lithium monoboride (LiB) (P6/mmm, no. 191) by r²SCAN -> atomic volume 12.5 Å³ per atom
YSn intermetallic (I41/amd, no. 141) by r²SCAN -> calculated bandgap energy 0.00 eV
Li2ZrI6 (lithium zirconium iodide) (P-31m, no. 162) by HSE06 -> calculated minimum vertical gap between the valence and conduction bands 2.37 eV
Ag2SnTe2 (silver tin telluride) (P-3m1, no. 164) by HSEsol -> calculated bandgap energy 0.65 eV
KLi2P (R-3m) by r2SCAN+rVV10 -> calculated density 1.61 g/cm3, decomposition energy ΔEd (compound minus competing phases) 5 meV per atom, cohesive energy per atom 2.58 eV atom⁻¹
EuSeO3 (Pmn21, no. 31) by r²SCAN (remark: the magnetic order is undecided) -> magnetic moment per atom 1.40 μ_B/atom
YMn3Al4O12 (Im-3) by r2SCAN+U -> magnetic moment per atom 0.00 μ_B/atom
Nb3Ni8Al5 (Pm-3m) by GGA-PBE -> E_f -0.46 eV atom⁻¹
Cs2TlSrBr5 (cesium thallium strontium bromide) (P21/m, no. 11) by r²SCAN -> E_f -1.90 eV atom⁻¹
NaMn2F5 (sodium manganese fluoride) (P-1, no. 2) by r²SCAN -> maximum local magnetic moment 4.21 μ_B, magnetization 0.57 T, energy change from FM to the most stable non-FM ordering -20 meV per magnetic atom
Heusler Ni2MnGe (Fm-3m, no. 225) by r2SCAN+rVV10 -> calculated density 8.57 g/cm3, decomposition energy ΔEd (compound minus competing phases) 11 meV per atom, cohesive energy per atom 4.64 eV atom⁻¹, density of states at the Fermi level 0.51 per eV per atom
SrCrVO5 (strontium chromium vanadium oxide) (C2/c, no. 15) by r2SCAN+U -> E_f -2.69 eV atom⁻¹